First-principles data

scalar-relativistic PBE0 run on two-atom system of uncharged Mg and V in free space, pair energy minus the sum of the isolated-atom energies, lowest state found (remark: not checked against measurements) finished: interatomic potential energy U(r) at r = 0.45 Å = 820.8 eV, interatomic potential energy U(r) at r = 0.5 Å = 599.6 eV, interatomic potential energy U(r) at r = 0.6 Å = 346.1 eV, interatomic potential energy U(r) at r = 0.7 Å = 219.5 eV, interatomic potential energy U(r) at r = 0.8 Å = 148.0 eV, interatomic potential energy U(r) at r = 0.9 Å = 99.66 eV
scalar-relativistic MP2 run on two-atom system of uncharged Na and Lu in free space, pair energy minus the sum of the isolated-atom energies, lowest state found (remark: not checked against measurements) finished: interatomic potential energy U(r) at r = 1.2 Å = 41.52 eV, interatomic potential energy U(r) at r = 1.3 Å = 28.60 eV, interatomic potential energy U(r) at r = 1.4 Å = 20.00 eV, interatomic potential energy U(r) at r = 1.5 Å = 14.33 eV, interatomic potential energy U(r) at r = 1.6 Å = 10.35 eV, interatomic potential energy U(r) at r = 1.8 Å = 5.675 eV
scalar-relativistic LDA run on an isolated pair of neutral C and Xe atoms, lowest electronic state found, relative to the separate atoms (remark: not checked against measurements) finished: interatomic potential energy U(r) at r = 0.45 Å = 935.8 eV, interatomic potential energy U(r) at r = 0.5 Å = 700.3 eV, interatomic potential energy U(r) at r = 0.6 Å = 404.0 eV, interatomic potential energy U(r) at r = 0.7 Å = 245.7 eV, interatomic potential energy U(r) at r = 0.8 Å = 158.3 eV, interatomic potential energy U(r) at r = 0.9 Å = 105.2 eV
scalar-relativistic PBE0 run on two-atom system of uncharged V and Re in free space, pair energy minus the sum of the isolated-atom energies, lowest state found (remark: not checked against measurements) finished: interatomic potential energy U(r) at r = 0.3 Å = 9596.6 eV, interatomic potential energy U(r) at r = 0.35 Å = 6399.8 eV, interatomic potential energy U(r) at r = 0.4 Å = 4359.8 eV, interatomic potential energy U(r) at r = 0.45 Å = 3041.1 eV, interatomic potential energy U(r) at r = 0.5 Å = 2178.2 eV, interatomic potential energy U(r) at r = 0.6 Å = 1185.1 eV
scalar-relativistic CCSD(T) run on two-atom system of uncharged Mg and Ge in free space, pair energy minus the sum of the isolated-atom energies, lowest state found (remark: not checked against measurements) finished: interatomic potential energy U(r) at r = 0.2 Å = 7350.6 eV, interatomic potential energy U(r) at r = 0.25 Å = 4651.2 eV, interatomic potential energy U(r) at r = 0.3 Å = 3044.7 eV, interatomic potential energy U(r) at r = 0.35 Å = 2064.4 eV, interatomic potential energy U(r) at r = 0.4 Å = 1441.3 eV, interatomic potential energy U(r) at r = 0.45 Å = 1036.4 eV
scalar-relativistic MP2 run on two-atom system of uncharged Cs and Au in free space, pair energy minus the sum of the isolated-atom energies, lowest state found (remark: not checked against measurements) finished: interatomic potential energy U(r) at r = 1.1 Å = 228.8 eV, interatomic potential energy U(r) at r = 1.2 Å = 146.5 eV, interatomic potential energy U(r) at r = 1.3 Å = 94.62 eV, interatomic potential energy U(r) at r = 1.4 Å = 61.49 eV, interatomic potential energy U(r) at r = 1.5 Å = 39.95 eV, interatomic potential energy U(r) at r = 1.6 Å = 25.76 eV
scalar-relativistic PBE0 run on two-atom system of uncharged Kr and I in free space, pair energy minus the sum of the isolated-atom energies, lowest state found (remark: not checked against measurements) finished: interatomic potential energy U(r) at r = 3.5 Å = 0.000 eV
scalar-relativistic Hartree-Fock run on two-atom system of uncharged Pd and Au in free space, pair energy minus the sum of the isolated-atom energies, lowest state found (remark: not checked against measurements) finished: interatomic potential energy U(r) at r = 0.9 Å = 450.9 eV, interatomic potential energy U(r) at r = 1 Å = 281.7 eV, interatomic potential energy U(r) at r = 1.1 Å = 180.2 eV, interatomic potential energy U(r) at r = 1.2 Å = 116.9 eV, interatomic potential energy U(r) at r = 1.3 Å = 77.70 eV, interatomic potential energy U(r) at r = 1.4 Å = 51.38 eV